First-principles data

Within HSE06@PBE, defect chalcopyrite ZnGa$_2$Se$_4$ (I-4, #82) (applied [110]–[001] shear of +1.5%) is found to have a calculated direct gap E$_g$,dir of 2.332 eV. In the lab, unstrained ZnGa2Se4 (defect chalcopyrite, I-4) shows a band gap of 2.2 eV (298 K, approximate).
Within GGA-PBEsol, ilmenite-type CdSnO$_3$ (under uniaxial strain of +3% in the [0001] direction, other dimensions fixed) is found to have a calculated direct gap E$_g$,dir of 1.182 eV. Experiment gives unstrained CdSnO3 (ilmenite, R-3) a band gap of 3.07 eV.
ordered Cd$_{0.5}$Zn$_{0.5}$In$_2$O$_4$ (F-43m, #216) (uniaxially strained by -0.75% along [001]) was studied in HSE06@PBE, where its calculated direct gap E$_g$,dir equals 2.643 eV.
Within HSE06@PBE, GaAl$_5$P$_2$Sb$_4$ (Cm, #8) is found to have a calculated direct gap E$_g$,dir of 1.063 eV.
Within HSE, lithium vanadium niobium oxide (Li$_2$VNbO$_6$) (Amm2, #38) is found to have a calculated direct gap E$_g$,dir of 3.770 eV.
potassium magnesium antimonide (KMgSb) (P4/nmm, #129) (-3% isotropic strain within the (001) plane) was studied in HSE06@PBE, where its calculated direct gap E$_g$,dir equals 1.840 eV.
Within HSE06@PBE, CsP2BiSe6 (P21) is found to have a calculated direct gap E$_g$,dir of 2.807 eV.
Within PBEsol+D3(BJ), B1 NaCl is found to have a calculated direct gap E$_g$,dir of 4.974 eV. As measured, it has a band gap of 8.6 eV (NaCl structure).
Ge$_2$SnTiO$_6$ (P4mm, #99) was studied in GGA-PBEsol, where its calculated direct gap E$_g$,dir equals 2.429 eV.
Within HSE, Pb$_3$F$_5$I (Cmc2$_1$, #36) is found to have a calculated direct gap E$_g$,dir of 4.617 eV.
ordered Mg$_{0.5}$Zn$_{0.5}$S$_{0.25}$Se$_{0.75}$ (P3m1, #156) (-0.5% isotropic strain within the (0001) plane) was studied in PBE0@PBE, where its calculated direct gap E$_g$,dir equals 3.658 eV.
Y$_2$ZrSiO$_7$ (Cm, #8) was studied in BLYP+U, where its calculated direct gap E$_g$,dir equals 4.951 eV.
A sheet of GaAsP2 (+1.5% uniaxial strain along a shortest lattice vector) was studied in HSE06@PBE, where its calculated direct gap E$_g$,dir equals 1.173 eV.
ScSbSeTe$_2$ (P2$_1$/m, #11) ((001)-plane biaxial strain: -4.5%, cell clamped out of plane) was studied in GGA-PBEsol, where its calculated direct gap E$_g$,dir equals 0.663 eV.
Within GLLB-SC, SnGe$_2$SeTe$_2$ (P3m1, #156) ((0001)-plane biaxial strain: +1.5%, cell clamped out of plane) is found to have a calculated direct gap E$_g$,dir of 0.668 eV.
Within HSE06@PBE, Na$_2$AgSbBr$_6$ (Fm-3m, #225) is found to have a calculated direct gap E$_g$,dir of 2.713 eV.